Task: estimate the r2SCAN result for Bi3O6Sc (R-3, #148).
Answer: average voltage vs. Li down to 1.5 V 1.94 V, capacity for lithium uptake on discharge to 1.5 V 314 mAh/g, ΔV/V (Li half-cell, discharged to 1.5 V) 53 % and fraction of the capacity that full reduction of Bi could account for 100 %